ordered PbS0.2Te0.6Se0.2 (Imm2, No. 44) | r2SCAN meta-GGA (remark: doubtful: the cell and its end members may not have kept one structure) | mixing enthalpy with respect to Immm Pb5SSe4 and Immm Pb5STe4: 13.69 meV/atom
ordered PbS0.2Te0.2Se0.6 (Imm2, No. 44) | r2SCAN meta-GGA (remark: doubtful: the cell and its end members may not have kept one structure) | mixing enthalpy with respect to Immm Pb5SSe4 and Immm Pb5STe4: 12.66 meV/atom